Calculated properties

Task: estimate the LDA result for HfTi4N6 (Cmcm).
Answer: magnetization M 0.0 μB per atom

Q: What does r²SCAN give for SrZn2O3 (strontium zinc oxide) (Immm)?
A: The magnetization M is 0.0 μB per atom.

Q: What does r²SCAN give for Li2CdSiO4 (Pnma)?
A: The magnetization M is 0.0 μB per atom.

Task: estimate the r²SCAN result for Ag16Mg7Ga8SnF56 (C2/m).
Answer: magnetization M 0.0 μB per atom

Task: estimate the r²SCAN result for HfNb3Al2C2 (hafnium niobium aluminum carbide) (P3m1).
Answer: magnetization M 0.0 μB per atom

Task: estimate the r2SCANh result for Bi3GaNb12O36 (bismuth gallium niobium oxide) (Cm).
Answer: magnetization M 0.0 μB per atom

Task: estimate the r²SCAN result for Sc3Ir2Cu intermetallic (P-3m1).
Answer: magnetization M 0.0 μB per atom

Q: What does PBE0 give for barium zinc niobium oxide (P-3m1)?
A: The magnetization M is 0.0 μB per atom.

Q: What does r²SCAN give for BaGd2ZnO5 (Pnma) (remark: the magnetic order is undecided)?
A: The magnetization M is 0.0 μB per atom.

Q: What does r²SCAN give for Sc2HfSe4 (scandium hafnium selenide) (Cmmm)?
A: The magnetization M is 0.0 μB per atom.

Task: estimate the r2SCAN+rVV10 result for Hg2CdTe3 (mercury cadmium telluride) (Cc).
Answer: magnetization M 0.0 μB per atom

Q: What does r²SCAN give for Zr15WO32 (zirconium tungsten oxide) (P1) (remark: the magnetic order is undecided)?
A: The magnetization M is 0.0 μB per atom.

Q: What does r²SCAN give for TiNb intermetallic (Cmmm)?
A: The magnetization M is 0.6 μB per atom.

Q: What does GGA-PBEsol give for La2InO2 (lanthanum indium oxide) (I4/mmm) (remark: the magnetic order is undecided)?
A: The magnetization M is 0.0 μB per atom.

Task: estimate the LDA result for Hf4GaAlC2 (hafnium gallium aluminum carbide) (P-6m2).
Answer: magnetization M 0.0 μB per atom

Q: What does r2SCAN+U give for cobalt metaborate (C2/c)?
A: The magnetization M is 0.0 μB per atom.

Task: estimate the r²SCAN result for U3Ni2Si7 (uranium nickel silicide) (Pm).
Answer: magnetization M 0.0 μB per atom

Q: What does HSE give for monoclinic Sr2CdWO6?
A: The magnetization M is 0.0 μB per atom.

Q: What does r²SCAN give for VMo12Si23 (P1) (remark: the magnetic order is undecided)?
A: The magnetization M is 0.0 μB per atom.

Task: estimate the r²SCAN result for ordered Mg1.5Hg0.5Rh (C2/m).
Answer: magnetization M 0.0 μB per atom

Q: What does GGA-PBEsol give for Ta4Nb2C5 (tantalum niobium carbide) (C2/m)?
A: The magnetization M is 0.0 μB per atom.

Q: What does r²SCAN give for Ag16Cu8RhP7Se32 (P1)?
A: The magnetization M is 0.0 μB per atom.

Task: estimate the r²SCAN result for mercury(II) chromate (Cmcm).
Answer: magnetization M 0.0 μB per atom

Q: What does r2SCAN+rVV10 give for Y7Cu2Te2 (yttrium copper telluride) (Imm2) (remark: the magnetic order is undecided)?
A: The magnetization M is 0.0 μB per atom.